Calculated properties

Calculations on the reaction Si-N + H2S → Si-SH + H-N of one molecule with one Si-N bond in amorphous-phase Si2N2O (at one 1.72 Å bond picked for a low transition state, with the attacked Si bonded to 1 O and 3 N, and the leaving N to 3 Si at angles of 87° and 122° to the bond, before the molecule comes) with r2SCAN+rVV10 (remark: a learned potential made the glass) yield a net charge on the attacked Si by Bader partitioning of 3.13 e and a Bader charge on the leaving N atom of -2.29 e.
With r2SCAN+rVV10, we obtain for the reaction Si-O + HBr → Si-Br + H-O of one molecule with one Si-O bond in amorphous SiOCN with 11 at.% H (Si40O40N18C10H14 model) (at the top of the barrier, for one 1.63 Å bond picked for a low TS, first shell of attacked Si: 4 O, of leaving O: 2 Si, angle at that O: 144°) (remark: the glass is a bond-switching model) a net charge on the attacked Si by Bader partitioning of 3.20 e, a Bader charge on the leaving O atom of -1.53 e, an atoms-in-molecules (AIM) net charge of the molecule's bromine of -0.67 e and a Bader charge of the transferred hydrogen of 0.62 e.
With r2SCAN+rVV10, we obtain for the reaction Si-O + HCl → Si-Cl + H-O of one molecule with one Si-O bond in Si28B6P4O75 model of BPSG with three B and two P for every 14 Si (at one typical 1.6 Å bond of the attacked SiO4 unit, leaving O shared by 2 Si with a bond angle of 138°, molecule adjacent prior to reaction) (remark: the glass is a bond-switching model) a net charge on the attacked Si by Bader partitioning of 3.26 e, a Bader charge on the leaving O atom of -1.63 e, an atoms-in-molecules (AIM) net charge of the molecule's chlorine of -0.36 e and a Bader charge of the transferred hydrogen of 0.36 e.
With r2SCAN+rVV10, we obtain for the reaction Si-O + H2S → Si-SH + H-O of one molecule with one Si-O bond in low-k organosilicate glass (SiCOH) with a 1:3 CH3:Si ratio (Si30C10O55H30 supercell) (at one 1.63 Å bond picked for a low product, with the attacked Si bonded to 3 O and 1 C, and the leaving O to 2 Si at an angle of 151° to the bond, in the product) (remark: the glass is a bond-switching model) a net charge on the attacked Si by Bader partitioning of 3.02 e, a Bader charge on the leaving O atom of -1.47 e, an atoms-in-molecules (AIM) net charge of the molecule's sulfur of -0.68 e and a Bader charge of the transferred hydrogen of 0.63 e.
With r2SCAN+rVV10, we obtain for the reaction Si-Si + H2 → Si-H + H-Si of one molecule with one Si-Si bond in amorphous SiOₓ with x = 1.75 (modelled as Si40O70) (at one 2.35 Å bond picked as typical, with the attacked Si bonded to 3 O and 1 Si, and the leaving Si to 3 O and 1 Si at angles of 105°, 112° and 116° to the bond, at the transition state) (remark: the glass is a bond-switching model; other bonds change too) a net charge on the attacked Si by Bader partitioning of 2.76 e, a Bader charge on the leaving Si atom of 3.15 e, a Bader charge on the attacking H atom of the molecule of -0.56 e and a Bader charge of the transferred hydrogen of -0.45 e.
Calculations on the reaction Si-OH + H2S → Si-SH + H2O of one molecule with one Si-OH bond in amorphous SiO2 (OH/Si = 1/6, modeled as Si36O75H6) (at one 1.61 Å bond picked for a low transition state, with the attacked Si bonded to 4 O, and the leaving O to 1 H and 1 Si at an angle of 119° to the bond, with the molecule beside it, before it reacts) with r2SCAN+rVV10 (remark: the glass is a bond-switching model) yield a net charge on the attacked Si by Bader partitioning of 3.26 e, a Bader charge on the leaving O atom of -1.45 e, an atoms-in-molecules (AIM) net charge of the molecule's sulfur of 0.04 e and a Bader charge of the transferred hydrogen of -0.02 e.